Simulation summary

Formula & Functional & Remark & Thermodynamic energy threshold E$_{thr}$ at 0 K [eV] \\
\hline
gas-phase dissociative electron attachment e⁻ + BH2(OEt) → BH2 + OEt⁻ & PBE0-D3(BJ)//ωB97X-D3(BJ) & not checked against measurements & 4.31 \\
the gas-phase dissociative ionization e⁻ + InH3(AsH3) → InH2(AsH3) + H⁺ + 2 e⁻ & PBE0-D3(BJ)//ωB97X-D3(BJ) & not checked against measurements & 16.60 \\
gas-phase dissociative ionization e⁻ + Ge(vinyl)2 → Ge(vinyl) + C2H3⁺ + 2 e⁻ & ωB97M-V//ωB97X-D3(BJ) & not checked against measurements & 11.68 \\
the gas-phase dissociative ionization e⁻ + LiI → Li + I⁺ + 2 e⁻ & PBE0-D3(BJ)//ωB97X-D3(BJ) & not checked against measurements & 13.76 \\